Calculated properties

With hybrid DFT (HSE06), we obtain for BaGa<sub>2</sub>SiS<sub>6</sub> (P1) a magnetic moment of 0.00 μB/atom. Calculations on PdAu<sub>4</sub>In<sub>2</sub> (I4/mmm) with DFT (r2SCAN) yield a magnetic moment of 0.00 μB/atom. Calculations on Ca<sub>3</sub>Ag<sub>4</sub>Al<sub>7</sub> (C2/m) with DFT (r2SCAN) yield a magnetic moment of 0.00 μB/atom. Calculations on In<sub>5</sub>P<sub>3</sub>S<sub>3</sub> (Cm) with DFT (r2SCAN) yield a magnetic moment of 0.00 μB/atom. With r²SCAN+rVV10, we obtain for CaGeTe<sub>2</sub> (P4/mmm) a magnetic moment of 0.00 μB/atom. Calculations on NaY2F7 (R-3m) with DFT (r2SCAN) yield a magnetic moment of 0.00 μB/atom. With DFT (r2SCAN), we obtain for TiTaB4 (P6/mmm) a magnetic moment of 0.00 μB/atom. Calculations on NaHoSe<sub>2</sub> (R-3m) with DFT (r2SCAN) (remark: 4f moments left out) yield a magnetic moment of 0.00 μB/atom. With hybrid DFT (HSE06), we obtain for Ge<sub>2</sub>Te<sub>3</sub> (C2/c) a magnetic moment of 0.00 μB/atom. Calculations on Mn<sub>3</sub>Ag (Pm-3m) with DFT (r2SCAN) yield a magnetic moment of 0.00 μB/atom. Calculations on BaSr<sub>2</sub>UN<sub>4</sub> (Fmm2) with DFT (r2SCAN) yield a magnetic moment of 0.00 μB/atom. With r²SCAN0, we obtain for Ba<sub>3</sub>Y<sub>4</sub>O<sub>9</sub> (R32) a magnetic moment of 0.00 μB/atom.